Calculated properties

| formula | symmetry | system | theory | remark | result |
|---|---|---|---|---|---|
| AgCuHgSnSe4 | I-4, no. 82 | (1 0 1) facet, terminated by Se over Hg and, on the other side, terminated by Cu over Se | r2SCAN+rVV10 | - | mean specific surface energy 0.42 J m⁻²; average isotropic surface stress (positive = tensile) 0.2 N/m |
| MgFeSi2O6 | C2/c, no. 15 | (1 1 0) facet, terminated by O over Fe | r2SCAN+U | - | displacement of surface oxygen atoms away from the middle of the slab 0.00 angstrom |
| YScO3 | P63cm | N on O's site, site 4b at 1/3 2/3 0.25, in the growth that favours it most | r2SCAN with HSE06 band edges | - | defect formation energy of the +3 charge state for EF at the valence band edge -1.13 eV; defect formation energy of the +2 charge state for EF at the valence band edge -0.51 eV; defect formation energy of the 0 charge state for EF at the valence band edge 1.80 eV; defect formation energy of the -1 charge state for EF at the valence band edge 3.85 eV |
| HfO2 | - | Y migration by the vacancy mechanism, monoclinic, on Hf's site, paired with a vacancy of Hf, charge -5 | RPA+ on r2SCAN's orbitals | The guest and the vacancy have formal charges of one sign, so they may repel, and be kept together only by the definition; this method missed its lab check | energy barrier to migration along [0 0 1] 2.59 eV |
| L10 VPt | - | (1 0 0) facet, terminated by a half-occupied layer of Pt over V | r2SCAN | - | WF 4.39 eV |
| Y3SbO7 | Cmcm, no. 63 | (0 0 1) facet, terminated by 2 O over YSb, from the bulk band edges | r2SCAN | - | EA 2.10 eV |
| CaZrTeO6 | P-31c, no. 163 | (11-24) facet, terminated by O over O and CaZrTeO2, from the bulk band edges | r2SCAN | - | valence band maximum below the vacuum level 7.23 eV |
| AgAlO2 | P63/mmc | interstitial H, in equilibrium with the phases into which the crystal would decompose | r2SCAN with HSE06 band edges | - | defect formation energy of the +1 charge state for EF at the valence band edge 0.65 eV |
| Y10IrAl3 | P63/mmc | (10-11) surface, ending in half a plane of Y over Y and 2 Al | r2SCAN | - | mean of the two principal surface stresses (tension positive) 1.3 N/m |
| CuInSiS4 | I-4, no. 82 | Sn atom occupying an In lattice site | r2SCAN with HSE06 band edges | - | (0/+1) level relative to the valence band maximum 1.59 eV; (0/+1) level's depth below the conduction band minimum 1.13 eV; (-1/0) level relative to the valence band maximum 1.89 eV; (-1/0) level's depth below the conduction band minimum 0.83 eV |
| orthorhombic YF3 | - | interstitial He (He_i) diffusion, q = 0 | HSE06 | - | migration energy (Em) parallel to [0 1 0] 0.51 eV |
| Ag2GeTe3 | Cmc21, no. 36 | (1 0 0) facet, terminated by AgTe over GeTe | r2SCAN+rVV10 | - | computed E_gap at the surface 0.31 eV |
| InP | - | complex formed by an O atom occupying a P lattice site and a vacancy on the P sublattice | r2SCAN | the host may rearrange around O_P–v_P(0) | E_bind (O_P^{+1} + V_P^{-1} → (O_P–V_P)^{0}, positive = bound) 0.73 eV |
| Lu(SeO3)F | P21/m, no. 11 | interstitial H | r2SCAN with HSE06 band edges | - | number of unpaired spins in charge state +1 0.00; number of unpaired spins in charge state 0 1; number of unpaired spins in charge state -1 0.00 |
| C12H6KN4O2S | P21/m, no. 11 | (1 0 -1) facet, terminated by H over H, C, a half-occupied layer of H, C, H, C, CH and N, from the bulk band edges | HSE06 | - | valence band maximum below the vacuum level 4.27 eV |
| Hf2Pd2AlSb | I-42d | interstitial H | r2SCAN with HSE06 band edges | further charges may be stable | (-1/+1) level relative to the valence band maximum 0.66 eV; (-1/+1) level's depth below the conduction band minimum 0.02 eV |
| BaSnO2 | P21/c, no. 14 | - | r2SCAN | - | minimum Sn–O interatomic distance 2.05 angstrom; minimum Ba–O interatomic distance 2.72 angstrom |
| β-MgMoO4 | C2/m, no. 12 | neutral vacancy on the Mo sublattice, site 4h at 0 0.25 0.5, Mo-rich | r2SCAN | - | formation enthalpy 11.77 eV |
| perovskite-type SmRh3B | - | (1 1 0) facet, terminated by SmRhB over 2 Rh and, on the other side, terminated by 2 Rh over SmRhB | r2SCAN | - | mean specific surface energy 2.18 J m⁻²; average isotropic surface stress (positive = tensile) 1.4 N/m |
| ZnSe | - | interstitial Cr (Cr_i) diffusion, q = +2, unpaired electrons: 4 | r2SCAN | - | migration barrier in all three dimensions 0.66 eV |
| kesterite Ag2ZnGeSe4 | - | Ag-on-Zn antisite, in the growth that favours it most | r2SCAN with HSE06 band edges | further charges may be stable | defect formation energy of the -1 charge state for EF at the valence band edge 0.92 eV |
| Sr3Ta6Si4O26 | P-62m, no. 189 | Ti atom occupying a Ta lattice site | HSE06 | - | (-2/-1) level relative to the valence band maximum 4.62 eV; (-2/-1) level's depth below the conduction band minimum 0.09 eV |
| HfZr3O | Pm-3m, no. 221 | (1 1 1) facet, terminated by a half-occupied layer of O over HfZr3 | r2SCAN | - | displacement of surface oxygen atoms away from the middle of the slab -0.41 angstrom |
| Ti2Rh2SbAs | Pm, no. 6 | P atom occupying an As lattice site, site 1a at 0.25 0 0.24, in the growth that favours it most | r2SCAN with HSE06 band edges | - | defect formation energy of the 0 charge state for EF at the valence band edge 0.58 eV |
| AsS2 | P21, no. 4 | vacancy on the As sublattice, site 2a at 0.27 0.28 0.94 | HSE06 | From another starting structure this defect rearranged the whole cell, so a lower form exists, its energies are upper limits, and its levels may be wrong | (-1/+1) level relative to the valence band maximum 1.12 eV; (-1/+1) level's depth below the conduction band minimum 0.94 eV |
| Mo2O4(P2O7) | Pnma, no. 62 | Nb atom occupying a Mo lattice site, site 4c at 0.25 0.25 0.48 | r2SCAN with HSE06 band edges | - | emission bandwidth at 300 K for electron capture by a center of charge 0 0.84 eV |
| Sr5Si3 | I4/mcm, no. 140 | (1 1 2) facet, terminated by Sr over 2 Sr | r2SCAN | - | WF 2.27 eV |
| YScO2(O2) | Cm, no. 8 | C atom occupying an O lattice site, site 2a at 0.78 0 0.66 | r2SCAN with HSE06 band edges | - | number of unpaired spins in charge state +2 0.00; number of unpaired spins in charge state 0 2; number of unpaired spins in charge state -1 1; number of unpaired spins in charge state -2 0.00 |
| Sm2Cr2C3 | C2/m, no. 12 | (1 0 0) facet, terminated by C over Sm | r2SCAN | - | WF 3.99 eV |
| SrSe2F10 | C2/c, no. 15 | (4 0 -1) facet, terminated by a half-occupied layer of F over SeF, F, F, a half-occupied layer of F, Sr, 2 F, F, F, SeF, SeF, F, F, 2 F and Sr | r2SCAN+rVV10 | - | displacement of surface fluorine atoms away from the middle of the slab -0.08 angstrom |
| MgCdZn2Se4 | I-42m, no. 121 | Li atom occupying a Cd lattice site | r2SCAN+rVV10 with HSE06 band edges | further charges may be stable | emission bandwidth at 300 K for electron capture by a center of charge 0 0.38 eV |
| TmIr2 | Fd-3m | (111) surface, ending in half a plane of Ir over Tm | r2SCAN | - | γ_surf 2.27 J m⁻² |